Nb3Ni2 (No. 139) by PBEsol => formation energy -0.11 eV per atom
tetragonal YNbO4, (001)-oriented surface, 10.9 Å film by HSE06 => calculated band gap 5.38 eV [experimental value: bulk YNbO4 (C2/c): band gap 4.1 eV]